DFT results

When ordered Ga0.5Al0.5 (space group #39) is calculated with PBE (remark: doubtful), the mean Fermi speed is 6.964 10⁵ m/s.
We ran PBEsol on Cu3Ni (space group #47) and found that its mean Fermi speed is 4.790 10⁵ m/s.
We ran PBEsol+D3(BJ)-ATM on GaSTeTl (space group #160) (remark: doubtful) and found that its mean Fermi speed is 4.583 10⁵ m/s.
When Ba2GeSi (space group Amm2) is calculated with AM05 (remark: doubtful), the mean Fermi speed is 3.153 10⁵ m/s.
When molybdenum monocarbide (space group #194) is calculated with PBE (remark: doubtful), the mean Fermi speed is 3.546 10⁵ m/s.
When Al3Rh (space group #221) is calculated with WC (remark: doubtful), the mean Fermi speed is 5.923 10⁵ m/s.
When CoO2Pt delafossite is calculated with PBEsol, the mean Fermi speed is 5.983 10⁵ m/s.
We ran LDA on Janus PtSSe (space group #156) and found that its mean Fermi speed is 4.220 10⁵ m/s.